First-principles data

Formula & Case & Theory & Si-N Wiberg bond order (bond to the leaving group) & Central Si atomic charge (IAO) [e] & Leaving-nitrogen IAO charge [e] \\
\hline
fourth transition state in the aqueous cleavage of the Si-N bond of Si(NH2)2(OH)-NHSiH3 (a cluster model of silicon nitride) by water (helped by H2PO4⁻) & 3 further explicit waters, etchant at 1 mol/L, associative path; at this point: H transfer & ωB97M-V/SMD//B3LYP-D4 & 0.66 & 1.75 & -1.19 \\